Relaxed structures from a DFT study of the reaction O-H* + SnI4 → O-SnI3* + HI (first ligand exchange) on hydroxylated bixbyite In2O3(111), with 3.4 bridging OH per nm²

They can include metastable forms and reference structures, such as a clean host or a free molecule. Learned potentials proposed many of the starting structures, and made any amorphous part.

A slab (H12I4In48O78Sn), relaxed in r2SCAN+rVV10 with the first 49 atoms held:
143
Lattice="14.3236 0 0 -7.1618 12.4046 0 0 0 27.5" pbc="T T F"
H 4.276 0.312 6.001
H 11.913 3.546 6
H 5.291 8.563 6
H 0.086 6.326 6.257
H -1.729 9.163 6.256
H 1.632 9.319 6.257
O 4.125 0.157 6.938
O 12.12 3.493 6.937
O 5.232 8.755 6.94
O -0.043 6.332 7.211
O 1.694 9.202 7.21
O -1.659 9.272 7.21
O 3.449 5.996 7.621
O -3.697 6.417 7.621
O 0.241 12.394 7.621
O 8.838 3.029 7.812
O 5.363 3.233 7.812
O 7.277 6.14 7.812
O 10.528 0.131 7.859
O 2.008 3.218 7.858
O 8.942 9.053 7.859
In -1.904 5.331 8.169
In 3.492 8.091 8.17
In -1.595 11.385 8.169
In 3.666 1.933 8.328
In 7.031 1.986 8.265
In 10.812 2.209 8.328
In 9.084 5.096 8.264
In 5.364 5.319 8.264
In 7 8.26 8.328
In -0.003 8.269 8.389
In 1.7 5.216 8.525
In -3.497 8.32 8.525
In 1.79 11.269 8.525
In 0.347 2.245 8.673
In -5.394 10.978 8.673
In 5.04 11.583 8.672
O 1.87 0.644 8.817
O 12.826 1.298 8.816
O 6.782 10.46 8.818
O -0.257 4.351 9.133
O 3.517 10.007 9.134
O -3.268 10.448 9.133
O 5.279 0.783 9.196
O 11.002 4.181 9.196
O 5.197 7.437 9.195
O -1.653 7.294 9.305
O 1.667 7.327 9.305
O -0.021 10.185 9.306
O 7.33 2.229 10.334
O 5.458 4.941 10.32
O 8.72 5.177 10.337
O 3.472 2.351 10.515
O 7.455 8.208 10.522
O 10.546 1.826 10.553
O 1.937 4.893 10.682
O -3.906 8.269 10.687
O 1.956 11.647 10.715
O 0.303 2.032 10.839
O -5.557 11.137 10.844
O 5.26 11.65 10.844
In 12.559 1.355 11.135
In 2.059 0.87 11.158
In 5.394 1.304 11.189
In 10.495 4.024 11.207
In 5.572 7.063 11.203
In 6.892 10.184 11.162
In 0.005 4.153 11.308
In -3.576 10.325 11.317
In 3.574 10.322 11.311
In 7.161 4.112 11.368
In 3.811 4.234 11.442
In 8.762 1.178 11.532
In 1.784 6.947 11.463
In 8.904 6.97 11.458
In -2.066 7.381 11.459
In 0.265 10.479 11.47
O -0.287 6.258 11.774
O 1.89 9.04 11.814
O -1.601 9.532 11.786
O -1.925 3.391 11.935
O 5.203 9.038 11.926
O -3.265 12.384 11.942
O 6.87 0.081 12.107
O 10.825 5.902 12.125
O 3.761 6.427 12.103
O 5.577 3.052 12.359
O 8.892 3.24 12.398
O 6.997 6.009 12.373
O 1.65 0.994 13.295
O 12.716 0.966 13.269
O 7.187 10.493 13.305
O 3.305 4.101 13.444
O 0.274 3.966 13.484
O 9.012 7.467 13.456
O -3.893 10.175 13.474
O 3.639 10.691 13.477
O 9.076 0.736 13.661
O -1.899 7.592 13.749
O 1.48 7.015 13.813
O 0.35 10.275 13.81
In -0.343 6.054 13.963
In 2.089 9.122 14.028
In -1.786 9.651 13.986
In -1.659 3.084 14.096
In 5.381 9.406 14.084
In -3.72 12.34 14.105
In 0.041 0.001 14.22
In 7.146 0.059 14.251
In 10.986 0.21 14.335
In 3.49 6.078 14.312
In 10.639 6.323 14.323
In 5.176 3.232 14.423
In 8.952 2.946 14.486
In 1.891 2.95 14.468
In 7.283 6.293 14.451
In 8.752 9.283 14.463
O 3.821 8.132 14.688
O -1.995 5.062 14.789
O -1.865 11.6 14.76
O 6.985 2.21 14.852
O 8.951 5.026 14.877
O 5.455 5.275 14.882
O 3.668 1.856 15.009
O 10.915 2.254 14.978
O 6.915 8.305 15.025
O 0.04 1.954 15.397
O -5.469 11.409 15.393
O 5.505 11.525 15.378
O 2.182 4.8 15.681
O -4.221 8.032 15.684
H 5.484 11.441 16.338
H -5.307 11.529 16.338
H -0.073 1.954 16.354
O 7.478 0.267 16.515
H 6.937 1.083 16.517
H 2.301 4.811 16.635
H -4.005 8.122 16.616
I 2.483 10.418 16.84
I -1.056 8.671 16.995
Sn -0.252 11.21 17.769
I -2.798 12.235 18.178
I 0.635 11.37 20.312

A slab (H12I4In48O78Sn), relaxed in r2SCAN+rVV10 with the first 49 atoms held:
143
Lattice="14.3236 0 0 -7.1618 12.4046 0 0 0 27.5" pbc="T T F"
H 4.276 0.312 6.001
H 11.913 3.546 6
H 5.291 8.563 6
H 0.086 6.326 6.257
H -1.729 9.163 6.256
H 1.632 9.319 6.257
O 4.125 0.157 6.938
O 12.12 3.493 6.937
O 5.232 8.755 6.94
O -0.043 6.332 7.211
O 1.694 9.202 7.21
O -1.659 9.272 7.21
O 3.449 5.996 7.621
O -3.697 6.417 7.621
O 0.241 12.394 7.621
O 8.838 3.029 7.812
O 5.363 3.233 7.812
O 7.277 6.14 7.812
O 10.528 0.131 7.859
O 2.008 3.218 7.858
O 8.942 9.053 7.859
In -1.904 5.331 8.169
In 3.492 8.091 8.17
In -1.595 11.385 8.169
In 3.666 1.933 8.328
In 7.031 1.986 8.265
In 10.812 2.209 8.328
In 9.084 5.096 8.264
In 5.364 5.319 8.264
In 7 8.26 8.328
In -0.003 8.269 8.389
In 1.7 5.216 8.525
In -3.497 8.32 8.525
In 1.79 11.269 8.525
In 0.347 2.245 8.673
In -5.394 10.978 8.673
In 5.04 11.583 8.672
O 1.87 0.644 8.817
O 12.826 1.298 8.816
O 6.782 10.46 8.818
O -0.257 4.351 9.133
O 3.517 10.007 9.134
O -3.268 10.448 9.133
O 5.279 0.783 9.196
O 11.002 4.181 9.196
O 5.197 7.437 9.195
O -1.653 7.294 9.305
O 1.667 7.327 9.305
O -0.021 10.185 9.306
O 7.326 2.241 10.329
O 5.459 4.942 10.323
O 8.725 5.197 10.335
O 10.547 1.833 10.543
O 3.479 2.351 10.522
O 7.447 8.216 10.531
O 1.946 4.884 10.685
O -3.911 8.271 10.685
O 1.957 11.646 10.706
O 0.303 2.028 10.839
O -5.565 11.141 10.847
O 5.25 11.647 10.851
In 12.554 1.357 11.128
In 2.061 0.873 11.165
In 5.401 1.304 11.194
In 10.503 4.041 11.206
In 5.572 7.071 11.206
In 6.883 10.188 11.175
In 0.008 4.147 11.307
In -3.584 10.329 11.312
In 3.564 10.318 11.317
In 7.163 4.124 11.363
In 8.758 1.186 11.508
In 3.823 4.227 11.462
In 1.793 6.927 11.456
In 8.904 6.981 11.467
In -2.06 7.388 11.453
In 0.262 10.486 11.463
O -0.294 6.249 11.768
O 1.896 9.02 11.788
O -1.615 9.529 11.77
O -1.925 3.391 11.935
O -3.265 12.386 11.943
O 5.192 9.043 11.952
O 6.868 0.085 12.111
O 10.837 5.92 12.134
O 3.778 6.417 12.118
O 5.597 3.05 12.377
O 8.895 3.277 12.379
O 7.005 6.022 12.375
O 1.655 0.989 13.309
O 12.72 0.962 13.259
O 7.174 10.489 13.322
O 0.282 3.949 13.482
O 3.33 4.08 13.466
O 9.025 7.475 13.471
O -3.899 10.189 13.473
O 3.588 10.665 13.519
O 9.109 0.768 13.577
O 0.352 10.268 13.724
O 1.502 6.963 13.766
O -1.858 7.61 13.782
In -0.334 6.036 13.954
In 2.06 9.077 13.992
In -1.779 9.665 13.964
In -1.657 3.077 14.096
In 5.361 9.403 14.119
In -3.701 12.339 14.105
In -7.129 12.402 14.229
In 7.187 0.032 14.277
In 10.979 0.217 14.296
In 3.509 6.061 14.322
In -3.66 6.347 14.329
In 1.902 2.943 14.475
In 8.965 2.966 14.453
In 5.224 3.186 14.453
In 7.289 6.287 14.452
In 8.754 9.29 14.468
O 3.79 8.137 14.738
O -1.991 5.059 14.776
O -1.846 11.586 14.773
O 7.048 2.146 14.867
O 8.971 5.044 14.883
O 5.475 5.247 14.89
O 3.68 1.84 15.034
O 10.912 2.253 14.98
O 6.92 8.298 15.036
O 0.024 1.946 15.398
O -5.482 11.41 15.408
O 5.457 11.507 15.371
O 2.17 4.799 15.686
O -4.081 8.133 15.673
O 1.323 12.034 16.092
H 8.722 0.546 16.305
H 5.368 11.479 16.334
H -0.129 1.953 16.35
H -5.401 11.527 16.361
H 2.288 4.807 16.64
H -4.086 8.059 16.632
I 0.678 8.767 16.8
Sn 0.995 11.258 18.051
I 6.011 0.502 18.242
I 3.564 12.258 18.456
I 0.82 10.096 20.551

A slab (H12I4In48O78Sn), relaxed in r2SCAN+rVV10 with the first 49 atoms held:
143
Lattice="14.3236 0 0 -7.1618 12.4046 0 0 0 27.5" pbc="T T F"
H 4.276 0.312 6.001
H 11.913 3.546 6
H 5.291 8.563 6
H 0.086 6.326 6.257
H -1.729 9.163 6.256
H 1.632 9.319 6.257
O 4.125 0.157 6.938
O 12.12 3.493 6.937
O 5.232 8.755 6.94
O -0.043 6.332 7.211
O 1.694 9.202 7.21
O -1.659 9.272 7.21
O 3.449 5.996 7.622
O -3.696 6.416 7.621
O 0.241 12.394 7.621
O 8.838 3.029 7.812
O 5.363 3.233 7.812
O 7.277 6.14 7.812
O 10.528 0.13 7.859
O 2.008 3.218 7.858
O 8.942 9.052 7.859
In -1.904 5.331 8.169
In 3.492 8.091 8.17
In -1.595 11.385 8.169
In 3.666 1.933 8.328
In 7.031 1.986 8.265
In 10.812 2.209 8.328
In 9.084 5.096 8.264
In 5.364 5.319 8.264
In 7 8.26 8.328
In -0.003 8.269 8.389
In 1.7 5.216 8.525
In -3.497 8.32 8.525
In 1.79 11.269 8.525
In 0.347 2.245 8.673
In -5.394 10.978 8.673
In 5.04 11.583 8.672
O 1.87 0.644 8.817
O 12.826 1.298 8.816
O 6.782 10.46 8.818
O -0.257 4.351 9.133
O 3.517 10.007 9.134
O -3.268 10.448 9.133
O 5.279 0.783 9.196
O 11.002 4.181 9.196
O 5.198 7.437 9.195
O -1.653 7.294 9.305
O 1.667 7.327 9.305
O -0.021 10.185 9.306
O 7.31 2.252 10.325
O 5.443 4.944 10.327
O 8.713 5.211 10.323
O 10.553 1.843 10.52
O 3.477 2.338 10.526
O 7.446 8.219 10.521
O 1.937 4.883 10.69
O -3.904 8.284 10.692
O 1.962 11.643 10.688
O 0.292 2.021 10.849
O 5.259 11.646 10.849
O -5.556 11.134 10.851
In 2.054 0.869 11.171
In 5.413 1.279 11.207
In 12.537 1.345 11.168
In 10.501 4.045 11.202
In 5.556 7.071 11.204
In 6.885 10.187 11.16
In -0.001 4.141 11.316
In -3.574 10.329 11.325
In 3.569 10.335 11.318
In 8.758 1.201 11.447
In 7.155 4.135 11.364
In 8.9 6.988 11.448
In 3.814 4.212 11.458
In 1.782 6.928 11.457
In -2.058 7.398 11.46
In 0.269 10.492 11.46
O -0.296 6.255 11.783
O 1.89 9.026 11.786
O -1.599 9.533 11.79
O -1.933 3.384 11.946
O 5.193 9.04 11.944
O -3.269 12.377 11.951
O 6.881 0.054 12.122
O 10.84 5.927 12.118
O 3.759 6.42 12.127
O 5.596 3.038 12.375
O 8.885 3.342 12.372
O 6.99 6.036 12.369
O 12.652 0.938 13.312
O 1.651 0.974 13.318
O 7.183 10.486 13.306
O 9.146 0.859 13.438
O 9.025 7.489 13.447
O 0.265 3.95 13.494
O 3.32 4.061 13.458
O -3.864 10.187 13.526
O 3.604 10.653 13.505
O 1.489 6.981 13.806
O -1.897 7.626 13.81
O 0.383 10.227 13.81
In -0.353 6.043 13.966
In 2.104 9.081 13.974
In -1.731 9.701 13.981
In -1.688 3.055 14.108
In 5.37 9.418 14.101
In -3.669 12.347 14.117
In 0 0 14.22
In 7.343 0.031 14.322
In 3.498 6.032 14.316
In 10.641 6.318 14.298
In 8.97 2.955 14.441
In 5.234 3.157 14.45
In 7.271 6.283 14.437
In 8.738 9.299 14.441
In 10.838 0.183 14.456
In 1.89 2.929 14.47
O -1.768 11.655 14.748
O -2.01 5.054 14.77
O 3.82 8.111 14.75
O 7.061 2.137 14.89
O 8.949 5.052 14.889
O 5.467 5.227 14.886
O 3.672 1.841 15.049
O 10.897 2.278 15.033
O 6.915 8.297 15.039
O 0.03 1.939 15.407
O -5.506 11.394 15.408
O 5.466 11.457 15.402
O 2.178 4.785 15.692
O 1.935 11.992 15.696
O -4.27 7.997 15.802
H -0.11 1.951 16.36
H 5.516 11.338 16.356
H -5.433 11.496 16.363
H 9.552 7.631 16.541
H 2.327 4.781 16.642
H 1.861 12.301 16.606
I 2.296 8.841 17.243
I -2.073 8.89 17.208
Sn 0.108 9.802 18.525
I 7.2 0.092 18.66
I 0.115 8.865 21.05

A slab (H11I3In48O78Sn), relaxed in r2SCAN+rVV10 with the first 49 atoms held:
141
Lattice="14.3236 0 0 -7.1618 12.4046 0 0 0 27.5" pbc="T T F"
H 4.276 0.312 6.001
H 11.913 3.546 6
H 5.291 8.563 6
H 0.086 6.326 6.257
H -1.729 9.163 6.256
H 1.632 9.319 6.257
O 4.125 0.157 6.938
O 12.12 3.493 6.937
O 5.232 8.755 6.94
O -0.043 6.332 7.211
O 1.694 9.202 7.21
O -1.659 9.272 7.21
O 3.449 5.996 7.622
O -3.696 6.416 7.621
O 0.241 12.394 7.621
O 8.838 3.029 7.812
O 5.363 3.233 7.812
O 7.277 6.14 7.812
O 10.528 0.13 7.859
O 2.008 3.218 7.858
O 8.942 9.052 7.859
In -1.904 5.331 8.169
In 3.492 8.091 8.17
In -1.595 11.385 8.169
In 3.666 1.933 8.328
In 7.031 1.986 8.265
In 10.812 2.209 8.328
In 9.084 5.096 8.264
In 5.364 5.319 8.264
In 7 8.26 8.328
In -0.003 8.269 8.389
In 1.7 5.216 8.525
In -3.497 8.32 8.525
In 1.79 11.269 8.525
In 0.347 2.245 8.673
In -5.394 10.978 8.673
In 5.04 11.583 8.672
O 1.87 0.644 8.817
O 12.826 1.298 8.816
O 6.782 10.46 8.818
O -0.257 4.351 9.133
O 3.517 10.007 9.134
O -3.268 10.448 9.133
O 5.279 0.783 9.196
O 11.002 4.181 9.196
O 5.198 7.437 9.195
O -1.653 7.294 9.305
O 1.667 7.327 9.305
O -0.021 10.185 9.306
O 7.322 2.223 10.334
O 5.452 4.949 10.32
O 8.709 5.188 10.326
O 10.554 1.826 10.537
O 3.473 2.338 10.523
O 7.444 8.218 10.528
O 1.95 4.882 10.678
O -3.912 8.276 10.686
O 1.944 11.649 10.71
O 0.31 2.028 10.838
O 5.252 11.65 10.85
O -5.549 11.138 10.856
In 12.565 1.361 11.122
In 2.066 0.867 11.176
In 5.398 1.3 11.199
In 10.497 4.03 11.205
In 5.566 7.069 11.206
In 6.887 10.187 11.177
In 0.013 4.147 11.306
In -3.568 10.326 11.328
In 3.566 10.328 11.311
In 7.162 4.12 11.364
In 1.787 6.927 11.449
In -2.073 7.372 11.449
In 8.766 1.192 11.509
In 3.818 4.227 11.452
In 8.897 6.976 11.457
In 0.253 10.484 11.465
O -0.284 6.247 11.758
O 1.896 9.028 11.775
O -1.608 9.535 11.789
O -1.921 3.391 11.93
O 5.184 9.044 11.95
O -3.246 12.379 11.989
O 10.805 5.904 12.114
O 3.763 6.435 12.125
O 6.856 0.077 12.156
O 5.571 3.066 12.342
O 8.895 3.264 12.38
O 6.998 6.018 12.371
O 12.746 0.968 13.25
O 1.659 0.986 13.308
O 7.171 10.49 13.315
O 0.287 3.959 13.48
O 3.315 4.099 13.455
O 9.008 7.494 13.453
O -3.834 10.189 13.516
O 3.595 10.682 13.516
O 9.146 0.767 13.571
O -1.916 7.559 13.687
O 0.336 10.233 13.745
O 1.481 6.982 13.783
In -0.351 6.046 13.952
In 2.055 9.083 13.955
In -1.756 9.599 14.007
In -1.642 3.09 14.093
In 5.348 9.404 14.111
In -3.71 12.316 14.148
In -7.12 12.402 14.229
In 7.244 0.088 14.274
In 11.012 0.244 14.275
In 3.484 6.077 14.331
In 10.639 6.331 14.319
In 5.213 3.233 14.418
In 7.284 6.299 14.449
In 1.909 2.938 14.465
In 8.972 2.964 14.473
In 8.751 9.288 14.48
O 7.024 2.222 14.77
O -1.996 5.059 14.779
O 3.745 8.169 14.765
O 8.957 5.045 14.861
O 5.451 5.289 14.876
O 3.711 1.833 14.979
O 10.934 2.266 14.967
O 6.893 8.306 15.023
O -1.843 11.519 15.031
O 0.048 1.949 15.397
O -5.504 11.385 15.377
O 5.452 11.532 15.388
O 2.193 4.776 15.691
O -4.212 8.037 15.677
O 0.647 12.067 16.212
H -5.287 11.518 16.315
H -0.074 1.959 16.353
H 5.462 11.482 16.35
H 2.3 4.782 16.647
H -3.862 8.181 16.56
I -0.83 8.581 16.81
Sn -0.94 11.409 17.078
I -3.437 12.179 18.042
I 0.16 11.429 19.61
